DFT results

formula & case & theory & remark & result \\
\hline
amorphous In-Ga-Zn-O (In:Ga:Zn = 4:1:1) & In atom (bonded to 5 O; 2.43 Å from the defect) at interstitial H (charge -1; as a hydroxyl; nearest metals In at 2.4 Å, Ga at 2.5 Å, In at 2.5 Å, In at 2.6 Å and Zn at 2.7 Å) & LAK on r2SCAN geometries & such values missed their lab check, which had only other elements; a learned potential made the glass; it may ionize in a larger cell; metals trap two of the electrons, and in HSE06 such forms are almost never as stable as charge +1; includes a lasting rearrangement of the glass & QCC C_Q for In-115 -174 MHz \\
amorphous In-Ga-Zn oxide (In:Ga:Zn = 3:1:1) & In atom (bonded to 4 O and 1 H; to 5 O without the defect; 1.83 Å from the defect) at an O vacancy holding two H (charge 0; as two H on metals; the missing O was bonded to 4 In; nearest metals In at 2.1 Å, In at 2.2 Å, In at 2.4 Å, In at 2.6 Å and In at 3.8 Å) & r2SCAN meta-GGA & such values missed their lab check, which had only other elements; a learned potential made the glass; the structure isn't a minimum in HSE06 & QCC C_Q for In-115 245 MHz; EFG asymmetry parameter η 0.06 \\
amorphous ternary oxide containing indium and gallium in a mole ratio of 2 to 1 & In atom (bonded to 6 O; to 5 O without the defect; 2.47 Å from the defect) at interstitial H (charge +1; as a hydroxyl; nearest metals In at 2.5 Å, In at 2.6 Å, In at 2.7 Å, In at 2.7 Å and Ga at 3.2 Å) & r2SCAN meta-GGA & such values missed their lab check, which had only other elements; a learned potential made the glass & QCC C_Q for In-115 256 MHz; EFG asymmetry parameter η 0.33 \\
amorphous In-Ga-Zn-O (In:Ga:Zn = 2:3:1) & In atom (bonded to 7 O; to 6 O without the defect; 3.23 Å from the defect) at interstitial H (charge -1; as a hydroxyl; nearest metals Ga at 2.5 Å, In at 2.6 Å, In at 2.7 Å, In at 3.0 Å and In at 3.2 Å) & HSE06 on r2SCAN geometries & such values missed their lab check, which had only other elements; a learned potential made the glass; it may ionize in a larger cell; metals trap two of the electrons, and in HSE06 such forms are almost never as stable as charge +1; the sign means little, as η is near 1 & QCC C_Q for In-115 -211 MHz \\